Computed values

elementary step CH2* → CH* + H* at the N/Ti-terminated (100) surface of TiN; harmonic transition-state theory on RPBE//rev-vdW-DF2; lg(k_fwd/s⁻¹) at 200 °C 2.3; lg(k_fwd/s⁻¹) at 300 °C 4.1; lg(k_fwd/s⁻¹) at 400 °C 5.4; log10(k_rev/s⁻¹) at 300 °C, per site at unit coverages 9.8
H/graphene (one H atom, pristine free-standing sheet); rev-vdW-DF2 on r2SCAN+rVV10 geometries (remark: r2SCAN+rVV10 missed the one such barrier measured; partly strain, at r2SCAN+rVV10's lattice constant); transition-state energy ETS for penetration (isolated-atom reference) 3.18 eV; energy relative to ½ H2 (at the transition state for passing through) 5.60 eV
CH2CHCHCO adsorbed on Ru(0001); RPBE//rev-vdW-DF2 (remark: the same calculation in rev-vdW-DF2 missed its lab check on binding energies); G_ads (harmonic), 10 Pa, 200 °C -0.29 eV; G_ads (harmonic), 10 Pa, 300 °C 0.02 eV; G_ads (harmonic), 10 Pa, 400 °C 0.32 eV
gas-phase ion-pair dissociation e⁻ + WOCl2 → WCl2⁺ + O⁻ + e⁻; CCSD(T)//ωB97X-D3(BJ) (remark: not checked against measurements; some of this molecule's thresholds have a large triples correction; a ground state's spin is unsure); thermodynamic energy threshold E_thr at 0 K 14.30 eV
SiH3CH3 adsorbed on Si/Ti-terminated Ti5Si3(0001); RPBE//rev-vdW-DF2 (remark: the same calculation in rev-vdW-DF2 missed its lab check on binding energies; its magnetic state may differ from rev-vdW-DF2's; the program warned about an electronic state); G_ads (harmonic), 10 Pa, 200 °C -0.40 eV; G_ads (harmonic), 10 Pa, 300 °C -0.14 eV; G_ads (harmonic), 10 Pa, 400 °C 0.12 eV
reaction HN(CH3)2(a) → N(CH3)2(a) + H(a) on RhSi(011) in the MnP structure with Si termination (axes b < a < c); harmonic transition-state theory on optB88-vdW//rev-vdW-DF2 (remark: the same calculation in rev-vdW-DF2 missed its lab check on barriers); lg(k_fwd/s⁻¹) at 200 °C 5.7; lg(k_fwd/s⁻¹) at 300 °C 7.0; lg(k_fwd/s⁻¹) at 400 °C 7.9; log10(k_rev/s⁻¹) at 300 °C, per site at unit coverages 6.1; log10 of the reactive sticking coefficient at 300 °C 0.0
AlClF2 adsorbed on Al-terminated γ-TiAl(110); rev-vdW-DF2 (remark: this method missed its lab check on binding energies); G_ads (harmonic), 10 Pa, 200 °C -0.90 eV; G_ads (harmonic), 10 Pa, 300 °C -0.64 eV; G_ads (harmonic), 10 Pa, 400 °C -0.38 eV
hydrolytic Si–O scission aided by H2SO4(aq) in the Si(CH3)(OH)2-OSiH3 cluster representing a low-k SiCOH dielectric, associative route in 1 M pre-associated etchant with 3 extra explicit solvent waters; PBE0-D3(BJ)/SMD//B3LYP-D4 (remark: this method missed its lab check; the change with temperature is unreliable); log10 of the Eyring rate constant per bond (s⁻¹) at 80 °C and 1 M preassociated etchant -0.7; log10 of the Eyring rate constant per bond (s⁻¹) at 160 °C and 1 M preassociated etchant 0.0
non-crystalline In–Ga–Zn oxide with [In]:[Ga]:[Zn] = 1:1:2, Zn atom (bonded to 4 O; 3.78 Å from the defect) at interstitial H (charge -1; as H on metal; nearest metals Zn at 1.7 Å, Zn at 1.8 Å, Ga at 2.2 Å, Zn at 2.9 Å and Zn at 3.1 Å); r²SCAN (remark: such values missed their lab check; a learned potential made the glass; usually not the lowest form at this charge; includes a lasting rearrangement of the glass); zinc-67 quadrupolar coupling C_Q -19.9 MHz; ηQ 0.14
isolated neutral Mn–Lu atom pair, lowest-energy state found, separate α and β spatial orbitals; scalar-relativistic ωB97M-V (remark: unlike r2SCAN's); 2M_S at R = 0.3 Å 0.00; 2M_S at R = 0.35 Å 0.00; 2M_S at R = 1.8 Å 4
the gas-phase dissociative ionization e⁻ + CHF2CH2 → CH2=CF2 + H⁺ + 2 e⁻, parent molecule: 2,2-difluoroethyl radical; r2SCAN-D4//ωB97X-D3(BJ) (remark: not checked against measurements); thermodynamic energy threshold E_thr at 0 K 15.25 eV
oxygen vacancy near the a-HfO2/a-In3GaZn2O8 interface, 1.4 Å into the amorphous HfO2 from interface 2, total charge +2, reaction: H in the O vacancy + H on a nearby anion → the vacancy + H2; r2SCAN + harmonic transition-state theory (remark: one path at one site in one model; the H2 is bound to the site; an end point may not be fully relaxed; may include a change elsewhere in the stack; only H's modes are counted; no tunnelling; not checked against measurements); KIE (kH/kD) of the reverse reaction at 125 °C 1.7; KIE (kH/kD) of the reverse reaction at 400 °C 1.6
the second transition state in the aqueous cleavage of the Ge-Ge bond of Ge(GeH3)(OH)2-GeH3 (a cluster model of germanium) by water (helped by NH3), 3 further explicit waters, etchant at 1 mol/L, associative path; at this point: Ge-Ge breaks; B3LYP-D4/C-PCM; interatomic distance r(Ge-Ge) for the bond to the departing group 3.294 Å; imaginary frequency magnitude 55 cm^-1
single Cs atom on freestanding monolayer 1H-WS2 with a V_W defect, adsorption configuration, supercell of 80 atoms excluding the adatom; r2SCAN+rVV10; HOMO energy relative to the vacuum level on the atom's side -4.28 eV; E_LUMO vs. vacuum level on the side with the atom -3.96 eV
Si on the Sc site at the coincidence interface between Al3Sc(111) and O-terminated α-quartz SiO2(0001), solute coverage 1 atom per 0.87 nm², 3:4 coincidence cell, 30° rotation, SiO2 strained 1.7% and 1.7%; GGA-PBEsol (remark: not checked against measurements; an idealized interface, with no sites tried inside the SiO2; the partner has distorted; a lower structure may exist; the solute relaxes over 1 Å off that site); ΔE_seg for the lowest-energy segregation site, bulk Al3Sc substitutional reference (negative = attractive) -1.50 eV
the gas-phase dissociative ionization e⁻ + InCl3(CO) → InCl3⁺ + CO + 2 e⁻; CCSD(T)//ωB97X-D3(BJ) (remark: not checked against measurements); thermodynamic energy threshold E_thr at 0 K 11.45 eV
reaction WSCl2(g) → WSCl(g) + Cl(g); r2SCAN-D4//ωB97X-D3(BJ) (remark: not checked against measurements; a ground state's spin is unsure); ΔE_diss(0 K) 4.63 eV
Al(CH3)3 adsorbed on the Cl-precovered Al-terminated θ-CuAl2(001) surface (8.2 Cl atoms/nm²), slab area 1.46 × 10⁻¹⁴ cm² per cell; rev-vdW-DF2 (remark: the surface itself rearranges); q_Bader(ads) 0.10 e; adsorption-induced work function shift Δφ -0.36 eV; wavenumber of the stiffest harmonic adsorbate mode 3096 cm^-1
the reaction SiF* → F* + Si* on Si/Ti-terminated C54-TiSi2(131) (axes a < b < c); RPBE//rev-vdW-DF2 (remark: the saddle is mainly another motion than the bond's breaking); reaction barrier measured from the adsorbed reactant 0.12 eV
non-crystalline HfO2 carrying 6.7 OH per nm² of surface, C atom (bonded to 3 H and N; one of 6 alike) of intact adsorbed ZrCp(NMe2)3, at a coverage of 0.84/nm²; HSE06 ΔSCF on r2SCAN+rVV10 geometries (remark: its lab check passed, but had no case like this; one small patch, and a learned potential made the glass; a bond of the surface opens); C 1s core ionization energy (relative to the vacuum level of the surface with no adsorbate, calibrated using one experimental peak) 290.07 eV
otherwise passivated Si(001)-(2×1):Cl surface, reaction SbH3(g) → SbH2* + H* (dissociative adsorption) at the two atoms of one dimer (bare Si and bare Si), simulation box cross-sectional area: 2.36 nm2; r2SCAN+rVV10; new Sb-Si bond length in the product 2.61 Å; new H-Si bond length in the product 1.49 Å
the reactant complex of the gas-phase protolysis MoO2Br2 + (CH3)3CNH2 → MoO2((CH3)3CNH)Br + HBr, singlet; ωB97X-D3(BJ); scissile Mo–Br bond distance 2.51 Å; Mayer bond order (MBO) of the Mo–Br bond cleaved during the reaction 0.90; scissile H–N bond distance 1.02 Å; Mayer bond order (MBO) of the H–N bond cleaved during the reaction 0.95; molybdenum–nitrogen distance for the bond that the reaction forms 2.28 Å; molybdenum-nitrogen bond order from Mayer analysis for the bond that the reaction forms 0.45
PtAl (P213), off-center O on Al's site; r2SCAN + defect scattering theory (remark: not checked against measurements; only the initial slope, as a whole at.% may add far less; spin-orbit coupling would change it); dρ_0/dc (c → 0) 140 μΩ cm per at.%
Zn/Si co-doped rocksalt GaN with 25% Zn and 25% Si on the cation sites, fully relaxed Ga24Zn12Si12N48 supercell, one special quasi-random structure; r2SCAN+rVV10; ECN of Ga 5.5; d_mean(Ga), bond length 2.080 Å; ECN of Si 5.3; d_mean(Si), bond length 1.902 Å; ECN of Zn 5.7; d_mean(Zn), bond length 2.171 Å